Calculations on columbite-type NiV₂O₆ with r2SCAN+U yield a ΔEf of -2.10 eV atom⁻¹.
With r2SCAN meta-GGA, we obtain for M-YTaO₄ [#15] a B0 of 163 GPa.
With r2SCAN meta-GGA, we obtain for B4 Zr3 [#71] (remark: the magnetic order is undecided) a highest magnetic moment on any atom of 0.04 Bohr magnetons, a spontaneous magnetization of 0.03 T, a modulus of the electron spin polarization P(EF) of 29 % and an energy gain of the FM state over the most stable alternative spin configuration of 0.0 meV per magnetic atom.
With r2SCAN meta-GGA, we obtain for a dilute solid solution of thallium in MnP-type PdSi a heat of solution of thallium on the silicon sublattice of 1.10 eV, a Si-site substitutional solution enthalpy of Tl at solute saturation of 1.10 eV, a ΔV per Tl-for-Si substitution of 10.2 Å³ and a Tl–vacancy binding energy for Tl on the Si site of 0.20 eV.
With r2SCAN+rVV10, we obtain for Cu2 Se3 Si1 [#9] a ΔEf of -0.34 eV atom⁻¹.
With r2SCAN meta-GGA, we obtain for interstitial Cu in Al3 N4 Y1 [#8] a relaxation volume Ω_rel of an interstitial copper atom of 21.4 Å³ and a change in total magnetization of the cell upon insertion of one Cu atom of 1 Bohr magnetons.
Calculations on In2SiS3 [P-1] with optB86b-vdW yield a calculated energy band gap of 1.43 eV.
With r2SCAN+rVV10, we obtain for Cs1 F3 Na2 [#71] a B0 of 41 GPa.
With HSE06 hybrid DFT, we obtain for wolframite-type ScTaO4 [P2/c] (element: Li) a mean binding energy of lithium atoms in the host's interstices of 0.18 eV, an average open-circuit voltage (OCV) for Li insertion of 0.18 V, a volume increase of the Li-filled structure relative to the unfilled host of 6.7 % and a calculated bandgap of the Li-filled structure of 1.45 eV.
Calculations on Cs2 Ge1 Se3 [#12] with HSE06+D3 yield a volume per atom of 35.7 Å3/atom.
Calculations on Sb3 Se4 [#166] with r2SCAN+D4 yield a ΔEf of -0.17 eV atom⁻¹.
With DFT (PBEsol), we obtain for Co1 W1 [#194] a calculated energy band gap of 0.00 eV.
Calculations on Hg1 Mg1 S2 [#122] with G0W0 from r2SCAN yield a calculated Eg^G₀W₀ of 2.72 eV.
With r2SCAN meta-GGA, we obtain for the (001) surface of Y7V8AsO32 [I-4] a surface formation energy of 0.62 J/m^2.
With r2SCAN meta-GGA, we obtain for Fe13 Mn3 [#38] a highest magnetic moment on any atom of 3.53 Bohr magnetons, a spontaneous magnetization of 2.21 T, a modulus of the electron spin polarization P(EF) of 47 % and an energy gain of the FM state over the most stable alternative spin configuration of -9 meV per magnetic atom.
With r2SCAN+rVV10, we obtain for GeIr2O6 [C2/m] a ΔEf of -1.09 eV atom⁻¹.